Calculated properties

Formula; System; Theory; Remark; Result
a-HfO2 with a surface OH coverage of 6.7 per nm²; "reaction Hf(NMe2)4 → HfC8H24N4(H)* (in which the surface's O-H bond parts, with what it took from the surface in brackets; Hf(NMe2)4 = tetrakis(dimethylamido)hafnium) at a full inhibitor layer of acetylacetone (enol) (bound by Hacac + OH* → C5H7O2* + H2O; 3.3 per nm²), simulation cell cross-section 1.19 nm²"; HSE06-D3(BJ)//r2SCAN+rVV10; "not checked against measurements; one patch of a glass that a learned potential made"; "apparent activation energy relative to the separated reactants 0.33 eV; activation barrier relative to the adsorbed state 1.14 eV; ΔE_TS, inhibited minus uninhibited surface, each at its best site 2.81 eV; ΔE_rxn (separated reactants → adsorbed products) -0.44 eV"
In-Ga-Zn oxide (amorphous, 2:1:1 metal atomic ratio); "O atom (bonded to 2 In and 1 Ga; 2.93 Å from the defect) at an O vacancy holding one H (charge +1; as H on metal; the missing O was bonded to 3 In and 1 Ga; nearest metals In at 2.0 Å, Ga at 2.0 Å, In at 2.7 Å, In at 3.3 Å and Ga at 3.6 Å)"; r²SCAN; "such values missed their lab check; a learned potential made the glass"; "NQCC C_Q for ¹⁷O 4.36 MHz; EFG tensor asymmetry 0.40"
α-cristobalite SiO2(101) with 4.9 single silanols per nm²; "surface O atom (bonded to H and Si, and to Hf of the adsorbate; level with the adsorbate-free surface's top heavy atom) beside the adsorbed product of the step O-Hf(NEtMe)3* → O-Hf(NEtMe)(NMeCHMe)* + HNEtMe (earlier: Hf(NEtMe)4 binds at O-H and loses NEtMe as HNEtMe), coverage 0.61 per nm²"; PBEsol ΔSCF on r2SCAN+rVV10 geometries; "its lab check passed, but had no case like this; the product may have lower forms"; "O 1s core-level binding energy (CLBE, from the surface's pre-adsorption vacuum level, aligned to one measured peak) 539.57 eV; O 1s binding energy shift relative to the substrate peak 1.63 eV"
aq. HO2⁻ oxidation of Ga(OH)2(H2O)-PH2 (Ga-P bond, cluster model for GaP); stepwise oxidation mechanism, 3 additional explicit waters, etchant concentration 1 mol/L; ωB97M-V/C-PCM//B3LYP-D4; "this method missed its lab check; the change with temperature is unreliable; B3LYP-D4 and ωB97M-V disagree, so the saddle may be misplaced; probably too high, as this functional overestimates saddles with a long O-O bond; the metal has fewer neighbors than in many solids, so may react far more easily than its film; the metal may hold too few waters; ωB97M-V's barriers on metals are below measured ones"; log10 of the per-bond transition state theory rate in s⁻¹ at 80 °C in 1 M etchant -3.6
F on O's site in amorphous Ga-Zn oxide (Ga:Zn = 1:5); at an O site originally bonded to Zn at 1.88 Å, Zn at 1.90 Å, Ga at 1.98 Å, Fermi level at the conduction band minimum, against ½F2 and ½O2; HSE06 (relaxed in HSE06); "a learned potential made the glass; not checked against measurements; one site in one model"; "ΔE_f (charge +1) -1.28 eV; ΔE_f (charge -1) 0.46 eV"
bare (11-20) face of GaN; reaction AlCH3(g) → AlCH3* (adsorption of a growth species), slab area 1.14 nm² per cell; RPBE//r2SCAN+rVV10; not checked against measurements; adsorption energy (negative if bound) -1.86 eV
a-Ga-Zn-O (cation ratio Ga:Zn = 2:1); "Ga atom (bonded to 5 O; 3.55 Å from the defect) at an O vacancy (charge 0; the missing O was bonded to 1 Ga and 2 Zn; nearest metals Zn at 1.3 Å, Ga at 1.8 Å, Zn at 2.8 Å, Ga at 3.0 Å and Zn at 3.1 Å)"; r²SCAN; "not checked against measurements; a learned potential made the glass; includes a lasting rearrangement of the glass; with the core hole its sign may differ"; "initial-state Ga 1s core-level binding energy shift relative to the Ga average in the defect-free film -0.61 eV; initial-state Ga 1s core-level binding energy shift relative to the same atom in the defect-free structure -0.18 eV"
dissociation of adsorbed CH2NCH2 into adsorbed CH2NCH and an adsorbed H atom on Ni-terminated δ-Ni2Si(100) (axes b < a < c); -; optB88-vdW//rev-vdW-DF2; the same calculation in rev-vdW-DF2 missed its lab check; activation energy from the adsorbed reactant 0.91 eV
interstitially dissolved N in the subsurface region of NiSi(111) terminated by Ni and Si; axes b < a < c, the most weakly bound atom of an adsorbed layer of 10.4 N atoms/nm² (8 per cell), with the others left on the surface, most stable site up to 2.15 Å deep; r2SCAN+rVV10 on rescaled rev-vdW-DF2 geometries; "the same calculation in rev-vdW-DF2 missed its lab check on pure metals; a whole plane shifted sideways, so it may depend on the slab's size; metastable, as a structure with a displaced host atom lies lower"; energy relative to the adsorbed state N* 0.42 eV
In-Ga-Zn oxide (amorphous, 1:1:2 metal atomic ratio); "Zn atom (bonded to 4 O; 3.41 Å from the defect) at an O vacancy holding two H (charge +2; as one H on metal and a hydroxyl; the missing O was bonded to 3 In and 1 Zn; nearest metals Zn at 1.9 Å, In at 2.0 Å, In at 2.3 Å, In at 2.9 Å and Zn at 3.7 Å)"; r²SCAN; "not checked against measurements; a learned potential made the glass; without the cell's charged background, about 0.2 eV higher per unit of positive charge; with the core hole its sign may differ"; "initial-state Zn 1s core-level binding energy shift relative to the Zn average in the defect-free film 0.12 eV; initial-state Zn 1s core-level binding energy shift relative to the same atom in the defect-free structure 0.15 eV"
am-Al2O3 with 7.2 F per nm² of surface; reaction Al* + F* + HBr(g) → AlBr* + HF(g) at a top Al atom (originally bonded to 2 O and 2 F), 1.11 nm^2 surface supercell; HSE06-D3(BJ)//r2SCAN+rVV10; "not checked against measurements; one patch of a glass that a learned potential made; the surface is metastable, as it has a lower form"; ΔE_uptake of the ligand 0.09 eV
reduced-density amorphous InGaZnO4 (ρ = 4.75 g cm⁻³); "In atom (bonded to 5 O; 3.77 Å from the defect) at an O vacancy holding one H (charge +1; as H on metal; the missing O was bonded to 1 In and 3 Zn; nearest metals Zn at 1.9 Å, In at 1.9 Å, Zn at 2.0 Å, Zn at 3.1 Å and Zn at 3.2 Å)"; r²SCAN; "such values missed their lab check, which had only other elements; a learned potential made the glass"; "nuclear quadrupole interaction constant C_Q(¹¹⁵In) -92 MHz; EFG tensor asymmetry 0.54"